Ru3Si2B2 (#65) by DFT-PBEsol -> electronic density of states near the Fermi level (within about 0.2 eV) 0.486 states/eV per atom
Pb3AuPd12 (#123) by PET-OMat-S (machine-learned potential) -> bulk modulus 131 GPa
MnBa2P2O8 (#12), biaxially strained by +0.8% in the (001) plane by CHGNet 0.3.0 (machine-learned potential) -> strain energy per atom 0.697 meV atom⁻¹, mean in-plane stress σ∥ (positive = tensile) 0.797 GPa
Ni4IrW (#216) by MACE-MPA-0 (machine-learned potential) -> volume per atom 12 Å³ per atom
BiIrTe (#31) by DFT-r2SCAN -> elastic Debye temperature θD 263.1 K
MgSr4Te5 (#139) by TPSS (remark: doubtful: it includes the strain energy of another functional's geometry) -> ΔHf -1.6 eV/atom
Cu3S2Se (#160) by PET-OMat-S (machine-learned potential) -> volume per atom 19 Å³ per atom
NiSrF4 (#63) by WC -> net magnetic moment μ 0.3 Bohr magnetons per atom
AlScYLaO6 (#146), biaxially strained by -0.8% in the (0001) plane by DFT-PBEsol -> static dielectric constant ε0 24
PbMg5SSe5 (#146) by DFT-r2SCAN -> volume per atom 27 Å³ per atom
Ag3V (#221) by SevenNet-0 (machine-learned potential) -> polycrystalline longitudinal elastic wave velocity vl 4.046 km s⁻¹, transverse acoustic velocity vT in polycrystalline form 1.827 km s⁻¹, elastic Debye temperature θD 237.5 K
Sc3YSb3Te (#38) by DFT-PBEsol -> theoretical band gap 0.0 eV
sulfur hexafluoride (#229), external pressure of 6 GPa by vdW-DF -> frequency of the lowest Γ-point optical mode (negative values denote imaginary frequencies) -93.47 cm⁻¹
AgK2Cl (#63) by GAM -> volume per atom 36 Å³ per atom
Al4Ir5Hf (#123), uniaxially strained by +1.5% along [001] by DFT-HSE06 -> electronic density of states near the Fermi level (within about 0.2 eV) 0.120 states/eV per atom
Cu2Al2IrCo (#12) by DFT (LDA) (remark: doubtful: the cells may differ in a second way, such as a distortion that only some of them made, so their differences needn't come from the stated change) -> electronic density of states near the Fermi level (within about 0.2 eV) 0.553 states/eV per atom
WZnS4 (#15) by rev-vdW-DF2 -> ΔHf -0.5 eV/atom
nitrogen (#71) by TASK (remark: doubtful) -> directionally averaged hole effective mass (harmonic mean) 6.380 m₀
ordered MgZnSi0.5Ge0.5O4 (#8), external pressure of 12 GPa by PET-OMat-S+D3(BJ) (machine-learned potential) -> volume per atom 10 Å³ per atom
C2H2N6O4 (#14), external pressure of 6 GPa by EV93 (remark: doubtful) -> conduction-band effective mass 4.99 m₀
ordered YAl0.5In0.5N2 (#65) by RPA@r²SCAN -> ΔHf -1.1 eV/atom
C6Br4O6Ru2 (C2/m), +1.2% shear strain between [100] and [010] by r²SCAN+D3(BJ) -> strain energy per atom 0.044 meV atom⁻¹, shearing stress (τ) 0.060 GPa
ScPS2Se2 (#1) by DFT-HSE06 -> transverse acoustic velocity vT in polycrystalline form 2.081 km s⁻¹, elastic Debye temperature θD 234.1 K
MgAs2O6 (#162) by vdW-DF2 -> elastic stiffness c33 172.3 GPa, elastic stiffness c44 53.47 GPa, Poisson's ratio (Hill) 0.253, polycrystalline longitudinal elastic wave velocity vl 6.933 km s⁻¹, transverse acoustic velocity vT in polycrystalline form 3.989 km s⁻¹, elastic Debye temperature θD 596.6 K